DFT results

When a RuAl(110)/FE-Hf0.5Zr0.5O2(001) (Pca2_1)/RuAl(110) junction at zero bias (short circuit) (8 cation planes thick, ordered alloy, CsCl-type RuAl strained to fit the film, abrupt single-domain model, polarization counted from cubic fluorite, with 1 O added for each outermost cation at its top interface, polarized away from the top interface, at the interface that the polarization points toward) is calculated with r²SCAN+rVV10 (remark: not checked against measurements; an electrode reconstructed; the film reconstructed here), the areal density of contacts between zirconium in the film and aluminum in the electrode is 6.3 per nm², the length of the shortest contact between zirconium in the film and aluminum in the electrode is 2.81 Å, the mean contact distance between the film's zirconium and the electrode's aluminum atoms is 3.04 Å, the areal density of contacts between hafnium in the film and aluminum in the electrode is 6.3 per nm², the length of the shortest contact between hafnium in the film and aluminum in the electrode is 2.82 Å and the mean contact distance between the film's hafnium and the electrode's aluminum atoms is 3.20 Å.